MS0 gives tetragonal ScRuCo2C [P4/mmm] an electronic DOS in a window of about ±0.4 eV centered on the Fermi energy of 0.364 states/eV per atom, a spin polarization P close to the Fermi level of 1.56 % and a maximum atom-resolved spin moment of 1.128 Bohr magnetons.
MVS predicts that orthorhombic Hf2TiFe6Sn3 [Immm] has an electronic DOS in a window of about ±0.4 eV centered on the Fermi energy of 0.495 states/eV per atom.
PBEsol gives cubic Nb4Rh4Sn3Sb [P-43m] (biaxially strained by +1% in the (111) plane, cell otherwise fixed) an electronic DOS in a window of about ±0.4 eV centered on the Fermi energy of 0.883 states/eV per atom, a strain-induced change in total energy of 4.579 meV/atom and a ⟨σ_∥⟩ (tension positive) of 3.699 GPa.
r2SCAN gives W3Rh5 [Amm2] an electronic DOS in a window of about ±0.4 eV centered on the Fermi energy of 0.728 states/eV per atom and a highest Gamma-point phonon wavenumber of the calculated cell of 246.0 cm-1.
HSE12+SOC predicts that Ti6HfNb2In3 [Cmmm] (-2.4% biaxial strain in the (001) plane) has an electronic DOS in a window of about ±0.4 eV centered on the Fermi energy of 0.618 states/eV per atom, a strain-induced change in total energy of 11.42 meV/atom and a ⟨σ_∥⟩ (tension positive) of -4.037 GPa.
SOGGA11 gives L12 Ni3Sn an electronic DOS in a window of about ±0.4 eV centered on the Fermi energy of 1.080 states/eV per atom.
LDA predicts that orthorhombic Sr4NiPtCu2P4 [Imm2] (remark: doubtful) has an electronic DOS in a window of about ±0.4 eV centered on the Fermi energy of 0.331 states/eV per atom.
r2SCAN gives tetragonal ScCu2O4 [I41/a] an electronic DOS in a window of about ±0.4 eV centered on the Fermi energy of 0.254 states/eV per atom, a spin polarization P close to the Fermi level of 89.46 % and a maximum atom-resolved spin moment of 0.338 Bohr magnetons.
r2SCAN+D3(BJ)-ATM gives monoclinic ordered Zr0.5Ti0.5Zn5 [C2/m] an electronic DOS in a window of about ±0.4 eV centered on the Fermi energy of 0.392 states/eV per atom and a ΔH_mix relative to TiZn5 (Cmmm) and ZrZn5 (Cmmm) of 6.969 meV/atom.
AM05 predicts that tetragonal HfTi4MoN6 [P4/mmm] has an electronic DOS in a window of about ±0.4 eV centered on the Fermi energy of 0.482 states/eV per atom.
MS-B86bl predicts that tetragonal WMoGeSi3 [P4/mmm] has an electronic DOS in a window of about ±0.4 eV centered on the Fermi energy of 0.128 states/eV per atom.
rVV10 gives rhombohedral ordered Ta0.75Nb0.25Se2 [R3m] an electronic DOS in a window of about ±0.4 eV centered on the Fermi energy of 0.663 states/eV per atom and a highest Gamma-point phonon wavenumber of the calculated cell of 249.7 cm-1.